DFT results

RbLiO [Cmce], element: Li by HSE06 hybrid DFT => average binding energy of lithium to the host lattice 2.82 eV, V_avg for 100% Li extraction 2.82 V, ΔV/V0 on Li insertion (V0 = volume of the Li-free host) -2.2 %, energy above the convex hull of competing phases for the host emptied of all lithium 312 meV per atom, theoretical band gap after complete Li removal 2.94 eV